compound  case  functional  remark  principal ²⁷Al hyperfine value (smallest in size) [MHz]  principal ²⁷Al hyperfine value (middle in size) [MHz]  principal ²⁷Al hyperfine value (largest in size) [MHz]
AlN (aluminum nitride)  complex formed by yttrium replacing aluminum and hafnium replacing aluminum, charge -1, spin 1, about Cs symmetry, nucleus: Al with 4 N at 1.82 to 1.90 Å, 5.47 Å from the atom with the most spin, mean of 2 alike  DFT-HSE06  the isotropic part lacks core polarization  13.3  13.5  15.5